Simulation summary

Within rev-vdW-DF2//r2SCAN+rVV10, the etch step (*O)2SiF2 + CF3(g) → (*O)SiF2(CF3) + *O• (CF3• breaking the Si-O back bond, from the Si side) on a-SiO2 with 4.1 F atoms/nm² (1.45 nm² cell, site where one silicon atom initially has bonds of 1.56 and 1.58 Å to fluorine and 1.60 and 1.61 Å to oxygen and loses the 1.61 Å bond) (remark: r2SCAN+rVV10 missed its lab check on barriers; a lower path may exist; one patch of a glass that a learned potential made; one site of one small amorphous model; semilocal DFT tends to lower or remove radicals' barriers; the surface is metastable, as it has a lower form) is found to have an activation energy Ea with respect to the adsorbed reactant state of 2.50 eV, a ΔE‡ measured from the separated reactants of 2.38 eV, an activation energy of the reverse reaction of -0.05 eV and an overall energy barrier (largest rise from any state to a later one) of 2.55 eV.